DFT results

ScCd3AlO6 (R3m), at 4 GPa | MACE-MPA-0 (machine-learned potential) (remark: without LO-TO splitting) | highest optical phonon frequency at Γ: 652 1/cm
rhombohedral Zn3HgMgS5 (R3m) | r2SCAN+D3(BJ)-ATM+SOC | V/N: 21 Å³ per atom
cubic ordered PbGe0.25Sn0.75 (P-43m) | r2SCAN+rVV10 | ΔEf: 0.2 eV per atom
Sr5MgO6 (C2/m), +3% biaxial strain in the (100) plane, other dimensions held | HSE06+BSE | refractive index at 589 nm including excitonic effects: 2.026